Calculated properties

Q: What does HSE06 give for Zr3SiO (Cmcm, #63)?
A: The formation energy per atom is -1.61 eV/atom.

Task: estimate the PBEsol result for CaAu2GeS2Se2 (C2, #5).
Answer: formation energy per atom -0.61 eV/atom

Task: estimate the r²SCAN+rVV10 result for Hg2GeTe4 (I-4) (remark: doubtful: it includes the strain energy of another functional's geometry).
Answer: formation energy per atom -0.12 eV/atom

Task: estimate the LDA result for SbGa3N2As2 (P3m1, #156).
Answer: formation energy per atom -0.17 eV/atom

Task: estimate the LDA result for LuSeF (P4/nmm) (remark: doubtful: it includes the strain energy of another functional's geometry).
Answer: formation energy per atom -2.91 eV/atom

Task: estimate the AM05 result for BaLaZn4 (P6/mmm, #191).
Answer: formation energy per atom -0.26 eV/atom

Q: What does mBEEF give for In2AlBAs4 (Amm2, #38)?
A: The formation energy per atom is -0.15 eV/atom.

Q: What does HSE06 give for Zn5NiV4O16 (C2/m, #12)?
A: The formation energy per atom is -2.02 eV/atom.

Q: What does vdW-DF-cx give for ordered PdIn0.5Ga0.5 (P4/mmm, #123)?
A: The formation energy per atom is -0.53 eV/atom.

Task: estimate the PBEsol result for Ru3IrNi2 (P3m1, #156).
Answer: formation energy per atom 0.06 eV/atom

Task: estimate the LDA result for CdZnSn2Sb4 (I-4, #82).
Answer: formation energy per atom -0.01 eV/atom

Task: estimate the PBEsol result for Ni2SnPb7 (C2).
Answer: formation energy per atom 0.10 eV/atom

Task: estimate the rVV10 result for Ca2PbBr6 (C2/m).
Answer: formation energy per atom -1.95 eV/atom

Q: What does rVV10 give for In2TiH6 (C2/m, #12)?
A: The formation energy per atom is 0.19 eV/atom.

Q: What does AM05 give for LaPd (Cmcm, #63)?
A: The formation energy per atom is -0.75 eV/atom.
In experiments on it, the formation enthalpy is -150 kJ/mol (298 K, high temperature calorimetry).

Q: What does PBEsol give for Ca2CuS3 (Immm)?
A: The formation energy per atom is -1.44 eV/atom.

Q: What does AM05 give for CdRuPdIn (F-43m)?
A: The formation energy per atom is -0.09 eV/atom.

Q: What does AM05 give for HfZrTaN3 (C2/c, #15)?
A: The formation energy per atom is -1.79 eV/atom.

Q: What does PBEsol give for PdNi2InSb (P3m1, #156)?
A: The formation energy per atom is -0.27 eV/atom.

Task: estimate the r2SCAN result for CsRbCd2P2 (P-3m1).
Answer: formation energy per atom -0.45 eV/atom

Q: What does PBEsol give for ordered Sc0.875In0.125N (Cmmm, #65)?
A: The formation energy per atom is -1.77 eV/atom.

Task: estimate the r2SCAN result for ordered YTe0.75Se1.25 (Fmm2, #42).
Answer: formation energy per atom -1.60 eV/atom

Task: estimate the RPA@r²SCAN result for HfIr (P4/mmm, #123).
Answer: formation energy per atom -0.91 eV/atom
As measured, HfIr (phase not stated) has a formation enthalpy of -196.1 kJ/mol (crystal structure not reported).

Q: What does HSE06 give for YZr2Ni (P4mm, #99)?
A: The formation energy per atom is -0.16 eV/atom.